Q: What does hybrid DFT (HSE06) give for N on O's site next to a vacancy of Y in cubic Y2O3 (space group Ia-3) (charge -3, spin 1/2, on the Y site with 6 O at a mean 2.28 Å, about C1 symmetry, nucleus: Y with 1 N at 2.22 Å and 5 O at 2.27 to 2.36 Å, 2.22 Å from the atom with the most spin) (remark: the isotropic part lacks core polarization)?
A: The smallest-magnitude principal value of the ⁸⁹Y hyperfine tensor is 3.87 MHz, the ⁸⁹Y HFC principal value (middle in magnitude) is 7.68 MHz and the yttrium-89 principal hyperfine coupling of greatest magnitude is 7.92 MHz.